Calculated properties

HSE06 with spin–orbit coupling gives the P-on-Si defect in atomic layer 1 (site 1, next to 4 Si atoms) of the Si/amorphous Pt0.50Si0.50 junction, sample 1 a segregation energy from the bulk of -0.92 eV and a shift of the electron barrier of -0.339 eV.
r2SCAN (VASP, relaxed, k points: 4, spin orbit: False) predicts that Sb for Si in plane 1 (site 3, with 4 Co and 2 Si as neighbours) at a contact of amorphous Co0.50Si0.50 on Si, sample 2 has a segregation energy from the bulk of -0.93 eV, a shift of the electron barrier of -0.130 eV and a volume added by the dopant of 8.56 Å³.
r2SCAN (our DFT code, unrelaxed, spin orbit: False) predicts that the Si/amorphous Hf0.50Si0.50 interface (sample 4) with B in place of Si at site 2 of layer 1 (neighboring atoms: 1 Hf and 3 Si) has a segregation energy from the bulk of -0.63 eV and a shift of the electron barrier of 0.119 eV.
HSE06 (VASP, unrelaxed) predicts that the B-on-Si defect in atomic layer 4 (site 2, next to 4 Si atoms) of the Si/amorphous Ti0.50Si0.50 junction, sample 22 has a segregation energy from the bulk of -0.4 eV and a shift of the electron barrier of 1.097 eV.
r2SCAN (VASP, relaxed) gives the Sb-on-Si defect in atomic layer 4 (site 3, next to 4 Si atoms) of the Si/amorphous Ti0.50Si0.50 junction, sample 7 a segregation energy from the bulk of -0.41 eV, a shift of the electron barrier of -0.541 eV and a volume added by the dopant of 7.34 Å³.
r2SCAN (VASP, unrelaxed, k points: 4) predicts that the As-on-Si defect in atomic layer 5 (site 1, next to 4 Si atoms) of the Si/amorphous Ti0.50Si0.50 junction, sample 11 has a segregation energy from the bulk of -0.23 eV and a shift of the electron barrier of -0.567 eV.
r2SCAN (our DFT code, unrelaxed) gives Al substituting for Si in plane 4 (site 3, 4 Si neighbors) at the a-Ti0.50Si0.50/Si interface, wide sample 3 a segregation energy from the bulk of -0.82 eV and a shift of the electron barrier of 0.276 eV.
r2SCAN (VASP, unrelaxed, k points: 4) predicts that P for Si in plane 2 (site 2, with 1 Zr and 4 Si as neighbours) at a contact of amorphous Zr0.50Si0.50 on Si, sample 2 has a segregation energy from the bulk of -0.47 eV and a shift of the electron barrier of -0.192 eV.
HSE06 with spin–orbit coupling gives the S-doped a-Ti0.50Si0.50/Si contact (sample 8, dopant on Si site 13 in the film, coordination 6 Ti + 1 Si) a segregation energy from the bulk of -2.69 eV and a shift of the electron barrier of 0.032 eV.
r2SCAN (VASP, relaxed, k points: 3) gives Ga for Si in plane 2 (site 3, with 2 Ge and 2 Si as neighbours) at a contact of amorphous Ti0.50(Si,Ge)0.50 on Si0.5Ge0.5, wide sample 6 a segregation energy from the bulk of -0.28 eV, a shift of the electron barrier of 0.177 eV and a volume added by the dopant of 0.441 Å³.
HSE06 with spin–orbit coupling gives the P-on-Ge defect in atomic layer 5 (site 3, next to 2 Ge and 2 Si atoms) of the Si0.5Ge0.5/amorphous Ti0.50(Si,Ge)0.50 junction, sample 22 a segregation energy from the bulk of -0.44 eV and a shift of the electron barrier of -0.886 eV.
r2SCAN (VASP, relaxed, k points: 4) gives the Si/amorphous Ti0.33Si0.67 interface (sample 2) with P in place of Si at site 4 of layer 2 (neighboring atoms: 1 Ti and 4 Si) a segregation energy from the bulk of -0.44 eV, a shift of the electron barrier of -0.147 eV and a volume added by the dopant of -3.65 Å³.
r2SCAN (our DFT code, unrelaxed, k points: 2) gives the Al_Ge substitutional defect with 3 Ti, 2 Ge and 1 Si nearest neighbors at site 2 in plane 1 of Si0.5Ge0.5/a-Ti0.50(Si,Ge)0.50 interface sample 10 a segregation energy from the bulk of -0.17 eV and a shift of the electron barrier of 0.127 eV.
HSE06 with spin–orbit coupling gives Sn for Si in plane 4 (site 2, with 4 Si as neighbours) at a contact of amorphous Ti0.33(Si,Ge)0.67 on Si0.5Ge0.5, sample 3 a segregation energy from the bulk of 0.15 eV and a shift of the electron barrier of -0.033 eV.
HSE06 with spin–orbit coupling gives Sb for Ge in plane 3 (site 1, with 4 Ge as neighbours) at a contact of amorphous Ti0.50Ge0.50 on Ge, sample 2 a segregation energy from the bulk of -0.64 eV and a shift of the electron barrier of -0.351 eV.
HSE06 with spin–orbit coupling predicts that the Sb-on-Ge defect in atomic layer 5 (site 3, next to 2 Ge and 2 Si atoms) of the Si0.5Ge0.5/amorphous Ti0.50(Si,Ge)0.50 junction, sample 22 has a segregation energy from the bulk of -0.42 eV and a shift of the electron barrier of -0.935 eV.